compound & symmetry & functional & lowest optical phonon at the zone centre (negative if imaginary) [cm⁻¹] \\
\hline
Ta5Sn & Cmmm & PET-OMat-S (machine-learned potential) & 65.14 \\
ScPd$_{6}$Ga$_{2}$ & C2/m & PET-OMat-S (machine-learned potential) & 53.25 \\
Nb$_{8}$Mn & I4/mmm & PET-OMat-S (machine-learned potential) & 101.0 \\
Sr$_{2}$CaAu$_{2}$ & P4/mbm & DFT (PBEsol) & 47.99 \\
ScIn2N3 & Immm & DFT (PBEsol) & 130.1 \\
YFe$_{4}$Sn$_{6}$ & I$\bar{4}$2m & MACE-MPA-0 (machine-learned potential) & 44.03 \\
NbWSi$_{2}$C$_{4}$ & P3m1 & DFT (PBEsol) & 79.59 \\
Ag2Cu4Al & R3m & EAM (force field) & 37.40 \\
TiTaW2 & Imm2 & vdW-DF2 & 117.2 \\
MgSc$_{6}$Ir$_{5}$ & Immm & SevenNet-0 (machine-learned potential) & 47.52 \\
TiPt2Ga & P63/mmc & PET-OMat-S (machine-learned potential) & 39.34 \\
HfTi$_{2}$SiC$_{4}$ & P3m1 & PET-MAD-S 1.6 (machine-learned potential) & 85.04 \\